{"compound": "ordered CdI₀.₇₅Br₀.₇₅Cl₀.₅", "system": "freestanding sheet", "method": "PET-OMat-S (machine-learned potential)", "remark": "doubtful: the cell and its end members may not have kept one structure", "mixing enthalpy ΔH_mix with respect to Cd₂I₃Cl and Cd₂Br₃Cl in the same 2D structure [meV atom⁻¹]": 1.459}
{"compound": "ordered CdI₀.₂₅Br₁.₂₅Cl₀.₅", "system": "freestanding sheet", "method": "r²SCAN", "remark": "doubtful: the cell and its end members may not have kept one structure", "mixing enthalpy ΔH_mix with respect to Cd₂I₃Cl and Cd₂Br₃Cl in the same 2D structure [meV atom⁻¹]": 0.747}